r2SCAN+rVV10 run on isolated (100)-oriented ZnO film with 6 cation layers, taken from the body-centred tetragonal P42/mnm structure, Miller indices referred to a 5.5 × 5.5 × 3.3 Å cell, 2×1 surface cell, 4 H2O adsorbed per 36 Å² cell on each surface (remark: not checked against measurements) finished: average metal–OH bond length of surface μ_3-OH = 2.01 Å, average q_Bader of surface OH bound to 3 cations = -0.65 e, avg. Bader charge of surface H2O (no cation bonds) = -0.01 e, avg. M–H2O bond length (surface H2O, bound to 1 cation) = 2.03 Å, average Bader charge of surface H2O bonded to 1 cation = 0.01 e